Calculated properties

Compound  Space group  Case  Functional  Remark  Maximum zone-center phonon frequency (no LO-TO splitting) [1/cm]
tetragonal PdCuAs  P4/nmm  -  GGA-PBEsol  without LO-TO splitting  202
MgCoGe  P4/nmm  +1.5% biaxial strain in the (001) plane, other dimensions held  PET-OMAD-S (machine-learned potential)  without LO-TO splitting  280
tetragonal AuNi$_{2}$CdN  P4/mmm  -  r²SCAN  without LO-TO splitting  526
Hf2SiN  Immm  -  PET-OMat-S (machine-learned potential)  without LO-TO splitting  549